Calculated properties

Task: estimate the r2SCAN+rVV10 result for a film of Pd$_{2}$B(010) (Pnnm) on BaZrN$_{2}$(001) (P4/nmm) (remark: this method failed a lab check: work of separation).
Answer: separation work 1.51 J/m^2

Task: estimate the r2SCAN+rVV10 result for a film of Ba$_{2}$In$_{2}$O$_{5}$(100) (Ima2) on BaTiO$_{3}$(010) (Amm2).
Answer: separation work 1.86 J/m^2, minimum distance across the interface d$_{min}$ 1.93 Å and potential step due to the interface dipole 0.530 eV

Q: What does r2SCAN+rVV10 give for a film of SnS$_{2}$(0001) (P$\bar{3}$m1) on BN(0001) (P6$_{3}$/mmc)?
A: The separation work is 0.292 J/m^2, the minimum distance across the interface d$_{min}$ is 3.39 Å and the potential step due to the interface dipole is 0.190 eV.

Task: estimate the r2SCAN+rVV10 result for Fm-3m Ag(111) on P63/mmc K3Sb(0001) (remark: this method failed a lab check: work of separation).
Answer: separation work 0.618 J/m^2

Q: What does r2SCAN+rVV10 give for a film of CuAlSe$_{2}$(101) (I$\bar{4}$2d) on Sr$_{3}$As$_{4}$(110) (Fdd2)?
A: The separation work is 0.786 J/m^2, the minimum distance across the interface d$_{min}$ is 2.33 Å and the potential step due to the interface dipole is 1.01 eV.

Q: What does r2SCAN+rVV10 give for a film of YSi(111) (Cmcm) on Ag$_{2}$SO$_{4}$(011) (Fddd), coincidence cell 2 (remark: this method failed a lab check: work of separation)?
A: The separation work is 1.75 J/m^2.

Task: estimate the r2SCAN+rVV10 result for a film of Sr(0001) (P6$_{3}$/mmc) on KLaO$_{2}$(0001) (R$\bar{3}$m) (remark: this method failed a lab check: work of separation).
Answer: separation work 0.133 J/m^2

Task: estimate the r2SCAN+rVV10 result for Fm-3m LaMg3(100) on P6/mmm NbB2(0001), fit 4.
Answer: separation work 3.19 J/m^2, minimum distance across the interface d$_{min}$ 2.43 Å and work function of LaMg$_{3}$ minus that of NbB$_{2}$ -3.26 eV

Q: What does r2SCAN+rVV10 give for a film of CaZrO$_{3}$(100) (Pnma) on CuGaSe$_{2}$(110) (I$\bar{4}$2d)?
A: The separation work is 1.11 J/m^2, the minimum distance across the interface d$_{min}$ is 1.86 Å and the potential step due to the interface dipole is -1.15 eV.

Task: estimate the r2SCAN+rVV10 result for a film of TlInS$_{2}$(0001) (P6$_{3}$/mmc) on Si(110) (Fd$\bar{3}$m), coincidence cell 4.
Answer: separation work 0.825 J/m^2, minimum distance across the interface d$_{min}$ 2.73 Å and potential step due to the interface dipole -0.966 eV

Task: estimate the r2SCAN+rVV10 result for a film of Ni$_{3}$S$_{2}$(10$\bar{1}$1) (R32) on YN(100) (Fm$\bar{3}$m) (remark: this method failed a lab check: work of separation).
Answer: separation work 1.38 J/m^2

Task: estimate the r2SCAN+rVV10 result for F-43m InSb(110) on Pm-3m Ca3SnO(110).
Answer: separation work 1.21 J/m^2, minimum distance across the interface d$_{min}$ 3.08 Å and potential step due to the interface dipole 2.28 eV

Task: estimate the r2SCAN+rVV10 result for a film of Ga(111) (Cmce) on AgAlO$_{2}$(10$\bar{1}$0) (P6$_{3}$/mmc) (remark: this method failed a lab check: work of separation).
Answer: separation work 1.11 J/m^2

Q: What does r2SCAN+rVV10 give for Fe(110) on MoC(10−11) (tungsten carbide structure)?
A: The ideal work of separation (W$_{sep}$) is 4.33 J/m^2, the work of adhesion (lesser of the work of separation and twice the metal surface energy) is 4.33 J/m^2, the θ$_{c}$ is 58.3 degrees and the interlayer distance at the interface is 2.02 Å.

Q: What does r2SCAN+rVV10 give for Fm-3m Ar(110) on P63mc GaN(11-20)?
A: The separation work is 0.131 J/m^2, the minimum distance across the interface d$_{min}$ is 3.06 Å and the potential step due to the interface dipole is -0.634 eV.

Task: estimate the r2SCAN+rVV10 result for a film of HfZrO$_{4}$(001) (P2$_{1}$) [ferroelectric hafnia (100)] on Ca$_{2}$Si(001) (Pnma).
Answer: separation work 1.31 J/m^2, minimum distance across the interface d$_{min}$ 2.30 Å and potential step due to the interface dipole 1.15 eV